r2SCAN+rVV10 run on complex of one sulfur vacancy and 2 hydrogen atoms near the interface of amorphous SiO2 on single-layer MoS2, 1.5 Å from interface 1, on the MoS2 monolayer side (remark: one site in one model; shallow levels aren't counted) finished: stable charge state with the Fermi level at the VBM of monolayer MoS2 = 2 e, lowest-energy charge state when the Fermi level is at the conduction band edge of the MoS2 monolayer = -1 e